1. α-cristobalite SiO2(101) with 4.9 single silanols per nm², band of the torsion of CH3 bonded to C (one mode per cell) at the reacting site after the step O-H* + Mo(NtBu)2(NMe2)2 → O-Mo(NtBu)2(NMe2)* + HNMe2, 1.6 nm² cell: GGA-PBEsol (remark: not checked against measurements; the product may have lower forms) surface-normal component of the infrared intensity per cell 0.4 km/mol
2. Si(100)-(2×1), with one OH and one H on each dimer, and every OH on the same side of the row, band of the rock of CH3 bonded to C (mixed with the rock of CH3 bonded to N; C-C stretch of CH3 bonded to C; the highest in wavenumber of 3 such; 4 modes per cell) at the reacting site after the step O-H* + Hf(NEtMe)4 → O-Hf(NEtMe)3* + HNEtMe, 1.2 nm² cell: GGA-PBEsol (remark: not checked against measurements; the product may have lower forms) surface-normal component of the infrared intensity per cell 1.4 km/mol
3. chlorinated α-Al2O3(0001), with 5.1 terminal Cl and 5.1 bridging OH per nm², band of the bend of OH bonded to three Al (the lower in wavenumber of 2 such; 7 modes per cell), 1.4 nm² cell: r2SCAN+rVV10 (remark: not checked against measurements; less sure, as it couples to atoms that were held) surface-normal component of the infrared intensity per cell 190 km/mol
4. β-Si3N4(0001) with 6.0 NH2 and 6.0 NH per nm², band of the bend of NH bonded to two Si (the highest in wavenumber of 4 such; one mode per cell) at the reacting site after the step N-HfCl3* + NH3 → N-HfCl2(NH2)* + HCl (earlier: HfCl4 binds at N-H and loses Cl as HCl), 1.5 nm² cell: GGA-PBEsol (remark: not checked against measurements; the product may have lower forms; rough, from few k-points) I_IR per cell (in-plane, x + y) 350 km/mol